## ScIn2GaN4 (space group Cm, no. 8)
mTASK results
calculated largest spacing between adjacent energy levels near the Fermi level: 1.857 eV
calculated HOMO-LUMO energy gap ΔEHL: 1.857 eV

## Mg2SiO4 (magnesium orthosilicate) (space group P-3m1, no. 164), substitutional Co impurity at the Si site (CoSi), 1/6 substitution
RS-DDH results
remark: doubtful
calculated largest spacing between adjacent energy levels near the Fermi level: 5.024 eV
measured: undoped Mg2SiO4 (forsterite, Pnma): band gap = 8.8 eV